Within r2SCAN+rVV10//rev-vdW-DF2, the reaction C2H2* → CHC* + H* on Si-terminated TaSi2(10-12) (remark: the same calculation in rev-vdW-DF2 missed its lab check) is found to have a forward activation barrier from the adsorbed reactant of 0.98 eV and an apparent activation barrier, referenced to the gas-phase reactant of -1.86 eV.